First-principles data

## wurtzite SiGe, Bi-for-Ge substitution (Bi_Ge), sublattice concentration 1/24
GGA-PBE results
calculated energy of the lowest unoccupied state relative to the highest occupied state: 0.000 eV

## monoclinic Pt3S2Se4 (C2/m, monoclinic), Cl-for-Se substitution (Cl_Se), sublattice concentration 1/12
PBE+D3(BJ) results
calculated energy of the lowest unoccupied state relative to the highest occupied state: 0.000 eV

## tetragonal ZnCu2GeTe4 (I-42m, tetragonal), Mn-for-Cu substitution (Mn_Cu), sublattice concentration 1/8
GGA-PBEsol results
remark: doubtful: the moment doesn't fit the electron count, so bands are partly filled on this k-mesh
calculated energy of the lowest unoccupied state relative to the highest occupied state: 0.000 eV

## tetragonal zirconium silicon sulfide (ZrSiS) (P4/nmm, tetragonal)
r²SCAN results
calculated energy of the lowest unoccupied state relative to the highest occupied state: 0.000 eV

## BiTeCl (P63mc), neutral Cl interstitial, under +1.6% of biaxial strain in the (0001) plane (on the ordered crystal's own axes), 24-atom cell
HSE results
calculated energy of the lowest unoccupied state relative to the highest occupied state: 0.000 eV

## trigonal Zn5CdSTe5 (P3m1, trigonal), Cu-for-Cd substitution (Cu_Cd), sublattice concentration 1/4
GGA-PBEsol results
remark: doubtful: the moment doesn't fit the electron count, so bands are partly filled on this k-mesh
calculated energy of the lowest unoccupied state relative to the highest occupied state: 0.000 eV

## cooperite (platinous sulfide), N-for-S substitution (N_S), -1% biaxial strain in the (001) plane, 1/16 doping
GFN1-xTB (tight binding) results
calculated energy of the lowest unoccupied state relative to the highest occupied state: 0.000 eV

## rhombohedral In2PAs (R3m, rhombohedral), neutral In vacancy (V_In) (next to 1 As and 3 P), 28 atoms per supercell
GGA-PBE results
remark: doubtful: the moment doesn't fit the electron count, so bands are partly filled on this k-mesh
calculated energy of the lowest unoccupied state relative to the highest occupied state: 0.000 eV